DFT (PBEsol) gives B8 BaO (uniaxially strained by -1.6% along [1-100]) an E_strained − E_unstrained of 1.296 meV per atom and an axial stress under uniaxial loading (tensile positive) of -1.172 GPa.
DFT (PBE) gives InAlO3 [R3m] (-0.8% uniaxial strain along [0001]) an E_strained − E_unstrained of 0.582 meV per atom and an axial stress under uniaxial loading (tensile positive) of -1.872 GPa.